Calculated properties

DD-PBE0 predicts that self-trapped holes (a peroxide at charge +2) in amorphous Ga-Zn oxide (Ga:Zn = 1:1) (on atoms within a few Å of an O site at the VBM, initially bonded to Ga (1.85 Å), Zn (1.92 Å) and Zn (2.04 Å), EF at the CBM, relative to the pristine film) (remark: a learned potential made the glass; not checked against measurements, and a related check on crystals missed; one site in one model) has a defect formation energy E^f[X^q] for q = +2 of 5.19 eV.
rev-vdW-DF2 gives Al(C2H5) adsorbed on Al-terminated Ni2Al3(10-11) (remark: this method missed its lab check) an E_f [reference phases: Al(s), CH4(g), H2(g)] of 0.69 eV.